First-principles data

* HfZrPtTe6 [#156], neutral Vac_Zr, simulation box of 36 atoms: r²SCAN+D3(BJ) mean radial displacement of the defect's first coordination shell (positive outward) -0.051 Å, displacement d_max of the most displaced host atom 0.273 Å
* Cu2ZnBr4 [#121]: EV93 mean high-frequency relative permittivity 4.029, polarization-averaged long-wavelength refractive index 2.007
* Ca2NbPt3Ge4 [#115], neutral H_i, simulation box of 30 atoms: HSE06 DOS within ~0.4 eV of EF 0.345 states/eV per atom
* InAl2Sb3 [#9], (010) surface, film 6.7 angstroms in thickness: HSE06 mean nearest-neighbour distance 2.680 Å, film thickness t from the outermost nuclear positions 4.868 Å, minimum atomic pair distance r_min 2.635 Å
* Co4Ga3Al [P4/mmm]: r2SCAN frequency of the lowest Γ-point optical mode (negative values denote imaginary frequencies) 106.4 1/cm
* Sn4Cd2Te5S [#65]: r2SCAN (remark: doubtful: the cell and its end members may not have kept one structure) mixing energy relative to Sn2CdS3 and Sn2CdTe3 in the I4/mmm structure 20.22 meV per atom
* CaZnPb [#186], (11-20) surface, film 11.8 angstroms in thickness: r²SCAN-L calculated band gap Eg 0.0 eV
* InGa3NAs3 [#6], neutral Vac_In, simulation box of 32 atoms: r²SCAN+rVV10 DOS within ~0.4 eV of EF 0.230 states/eV per atom
* Sc2S3 [#167], (10-10) surface, film 3.7 angstroms in thickness: HSE06 mean nearest-neighbour distance 2.459 Å, film thickness t from the outermost nuclear positions 2.949 Å, minimum atomic pair distance r_min 2.416 Å
* Hf6MoAl [#139], (100) surface, film 11.3 angstroms in thickness: HSEsol (remark: doubtful: it includes the strain energy of another functional's geometry) surface energy σ 2.0 J/m2
* LiMgFeO3 [#5], Co_Fe, 1 in every 8 substituted: HSE06 calculated E_LUMO − E_HOMO 2.718 eV, total spin moment per cell 1 Bohr magnetons, maximum site-projected spin moment 4.142 Bohr magnetons
* MoVS3Se [#156], neutral Va_S (site 3 of 6), simulation box of 36 atoms: rVV10 DOS within ~0.4 eV of EF 0.300 states/eV per atom, spin polarization near EF -19.48 %, total spin moment per cell 3.603 Bohr magnetons, maximum site-projected spin moment 0.760 Bohr magnetons
* Ga6Al15Si2P19 [P1], far pair: optPBE-vdW calculated E_LUMO − E_HOMO 0.000 eV
* Ag2BiSbO2S2 [#74]: r²SCAN+D3(BJ) ΔEf -0.7 eV atom⁻¹
* InGaTe2, Pb_In in a sheet, 1 in every 9 substituted: vdW-DF-cx (remark: doubtful: it includes the strain energy of another functional's geometry) energy of substitution 1.1 eV
* La3AlGa4SnO14 [#143]: MACE-MPA-0 (machine-learned potential) ΔEf -2.7 eV atom⁻¹
* Heusler YAg2In: r2SCAN DOS within ~0.2 eV of EF 0.326 states/eV per atom, average electron speed at the Fermi level 7.681 10⁵ m/s
* Sr3Nb2O8 [#166]: HSE06 median photon energy of the optical transitions 10.42 eV
* Hf5VAg4 [#65]: r2SCAN DOS within ~0.4 eV of EF 0.650 states/eV per atom, maximum site-projected spin moment 2.373 Bohr magnetons
* AgCu2GaS4 [#31], (010) surface, film 12.7 angstroms in thickness: r²SCAN+SOC vacuum work function 5.7 eV
* CaMgYZn [#216], (110) surface, film 10.4 angstroms in thickness: PBEsol vacuum work function 3.5 eV
* TaNb2Si2 [P4/mbm]: r2SCAN calculated band gap Eg 0.0 eV
* ErNiAl [#189]: HSE06 net magnetic moment μ 1.0 μB per atom; vs measured: saturation moment per atom = 2.47 μB (Fe2P type, extrapolated from fields up to 20 kOe)
* PrZnSbO [#129], neutral Vac_O, simulation box of 32 atoms: PBEsol (remark: doubtful: the cell's symmetry or starting geometry may have kept it from a lower structure) maximum site-projected spin moment 1.992 Bohr magnetons
* Sr2SnSb2 [#36]: r2SCAN calculated band gap Eg 0.3 eV
* Sr3Nb2O7 [#139]: r2SCAN a-axis lattice constant 4.021 Å, c 20.75 Å
* La5YIn6 [#71], (001) surface, film 8.2 angstroms in thickness: HSE06 vacuum work function 3.2 eV
* NaMg2InSe4 [#121], (100) surface, film 6.2 angstroms in thickness: HISS calculated smallest valence-to-conduction band gap at the same k-point 2.613 eV
* Mg3Zn3Se5O [#155]: PBEsol+D3 (remark: doubtful: the cell and its end members may not have kept one structure) mixing energy relative to MgZnO2 and MgZnSe2 in the P-6m2 structure 128.9 meV per atom
* V4NiGa [#65]: SevenNet-0 (machine-learned potential) ΔEf -0.2 eV atom⁻¹
* MnPt2Ni9, (0001)-oriented slab, ~12 Å thick ({111} of the parent cubic lattice), outermost Ni replaced by Co: HISS net magnetic moment μ 1.3 μB per atom
* Ca3Ag6SnSi5 [#42]: HSE06 DOS within ~0.4 eV of EF 0.254 states/eV per atom, mixing energy relative to CaAg2Si2 and CaAg2Sn2 in the I4/mmm structure 15.20 meV per atom